Computed values

monoclinic Cd2Si3Se7S (space group Cm); HSE; calculated electronic band gap 2.9 eV
Hf7SiO16 (space group P1); r²SCAN+rVV10; calculated electronic band gap 4.9 eV
monoclinic CuAgAsP3 (space group P21/c); r²SCAN+rVV10; calculated electronic band gap 0.5 eV
cubic Li3Ti4Ir4CuSi4 (space group P-43m); HSE; calculated electronic band gap 1.3 eV
orthorhombic BeCN2 (space group Cmc21), start: r²SCAN; GW (G0W0@r²SCAN); calculated electronic band gap 2.5 eV
monoclinic K3AlO3 (space group C2/m); HSE; calculated electronic band gap 4.6 eV
TaNbO2I4 (space group P1); G0W0 with spin-orbit coupling; calculated electronic band gap 1.8 eV
orthorhombic TlSbTeO6 (space group Imma); r²SCAN+rVV10; calculated electronic band gap 2.2 eV
Ca2RuPdH6 (space group Fm-3m); HSE; calculated electronic band gap 0.6 eV
AlGeBO5 (space group Pnnm); TASK; calculated electronic band gap 5.2 eV
monoclinic ZnSnO2 (space group C2/m); HSE; calculated electronic band gap 2.4 eV
Na2In2Bi2Sb5As (space group Pmn21); HSE; calculated electronic band gap 0.7 eV
rhombohedral Ta2Fe4GaAl (space group R-3m); HSE; calculated electronic band gap 1.8 eV
tetragonal BeWO4 (space group I41/a); r²SCAN+U; calculated electronic band gap 2.5 eV
orthorhombic OF2 (space group Aea2); PBE0; calculated electronic band gap 7.1 eV
Li2Ge2Te3 (space group R-3m); HSE; calculated electronic band gap 1.6 eV
La3Os (space group R-3c); r²SCAN; calculated electronic band gap 0.0 eV
orthorhombic Be5ZnAs2Se3 (space group Imm2); r²SCAN+rVV10; calculated electronic band gap 1.3 eV
Ag2HgSiTeS3 (space group Cm); an optimally tuned hybrid with spin-orbit coupling; calculated electronic band gap 1.4 eV
tetragonal ordered BeTe0.8Se0.2 (space group I-4); HSE; calculated electronic band gap 2.8 eV
tetragonal LiYAlVN4 (space group I-4); HSE; calculated electronic band gap 3.5 eV
rhombohedral NiPtO3 (space group R3c); r²SCAN+U; calculated electronic band gap 1.5 eV
tetragonal CdIn2SnP4 (space group I-4); HSE06+D3; calculated electronic band gap 1.3 eV
CaGd2ThAs4 (space group R-3m); HSE; calculated electronic band gap 0.3 eV